Simulation summary

r2SCAN+rVV10 gives SnWSe4 in C2/m a ρ_calc of 7.053 g cm⁻³, a nearest-neighbor distance averaged over all atoms of 2.564 Å, a lattice parameter a of 13.50 Å, a lattice constant b of 3.597 Å, a c-axis lattice parameter of 6.792 Å and a β (conventional cell) of 118.0 °.
HSE06 gives triclinic ordered Mg1.5Zn0.5AlPN4 in P1, #1 a ρ_calc of 3.578 g cm⁻³, a nearest-neighbor distance averaged over all atoms of 1.769 Å, a lattice parameter a of 5.028 Å, a lattice constant b of 5.576 Å, a c-axis lattice parameter of 6.063 Å and an avg. NN distance at the Al site (4 neighbors) of 1.902 Å.
PBEsol predicts that rhombohedral KRb2Ag3BiSb in R3m, #160 has a ρ_calc of 5.522 g cm⁻³, a nearest-neighbor distance averaged over all atoms of 3.098 Å, a lattice parameter a of 6.287 Å, a c-axis lattice parameter of 22.78 Å and an avg. NN distance at the K site (18 neighbors) of 4.105 Å.
PBEsol gives NdIrInGa4 in P4/mmm a ρ_calc of 9.101 g cm⁻³, a nearest-neighbor distance averaged over all atoms of 2.707 Å, a lattice parameter a of 4.419 Å, a c-axis lattice parameter of 6.821 Å and an avg. NN distance at the Nd site (14 neighbors) of 3.120 Å.
HSE06 predicts that pyrite platinum pernitride (uniaxial [001] strain of +0.5%) has a ρ_calc of 13.49 g cm⁻³, a nearest-neighbor distance averaged over all atoms of 1.632 Å, a minimum first-shell distance around Pt of 2.066 Å, a largest Pt–ligand distance in the first coordination shell of 2.074 Å and a mean lateral strain ε_lat of -0.052 %.
r2SCAN predicts that orthorhombic In4P2BiSb in Pmm2, #25 has a ρ_calc of 5.721 g cm⁻³, a nearest-neighbor distance averaged over all atoms of 2.670 Å, a lattice parameter a of 4.423 Å, a lattice constant b of 8.867 Å, a c-axis lattice parameter of 6.305 Å and an avg. NN distance at the Bi site (4 neighbors) of 2.856 Å.
PBEsol gives tetragonal URhSi5 in P4/mmm, #123 a ρ_calc of 7.353 g cm⁻³, a nearest-neighbor distance averaged over all atoms of 2.552 Å, a lattice parameter a of 3.996 Å, a c-axis lattice parameter of 6.807 Å and an average distance from the Si site to the atoms in its nearest-neighbour shell of 2.770 Å.
r2SCAN gives Ti3VO8 in Immm a ρ_calc of 4.356 g cm⁻³, a nearest-neighbor distance averaged over all atoms of 1.932 Å, a lattice parameter a of 5.908 Å, a lattice constant b of 6.436 Å, a c-axis lattice parameter of 6.468 Å and an avg. NN distance at the V site (6 neighbors) of 1.938 Å.
PBEsol gives orthorhombic Fe8Pd3Pt2Ni3 in Amm2, #38 a ρ_calc of 11.14 g cm⁻³, a nearest-neighbor distance averaged over all atoms of 2.527 Å, a lattice parameter a of 2.622 Å, a lattice constant b of 5.218 Å, a c-axis lattice parameter of 29.04 Å and an avg. NN distance at the Pd site (12 neighbors) of 2.622 Å.
Experiment gives SnO2 (tetragonal, hexagonal or orthorhombic) a density of 6.95 g/cm³. r2SCAN predicts that cubic SnO2 (tin dioxide) in Fd-3m, #227 has a ρ_calc of 5.597 g cm⁻³, a nearest-neighbor distance averaged over all atoms of 2.100 Å, a lattice parameter a of 8.944 Å and an avg. NN distance at the O site (3 neighbors) of 2.100 Å.
PBEsol gives tetragonal TaCo3Al2 in P4/mmm, #123 a ρ_calc of 9.457 g cm⁻³, a nearest-neighbor distance averaged over all atoms of 2.475 Å, a lattice parameter a of 2.780 Å, a c-axis lattice parameter of 9.353 Å and an avg. NN distance at the Ta site (8 neighbors) of 2.650 Å.
r2SCAN+D3(BJ) gives rhombohedral COSe in R3m, #160 a ρ_calc of 2.569 g cm⁻³, a nearest-neighbor distance averaged over all atoms of 1.339 Å, a lattice parameter a of 6.328 Å, a c-axis lattice parameter of 5.981 Å and an average distance from the Se site to the atoms in its nearest-neighbour shell of 1.703 Å.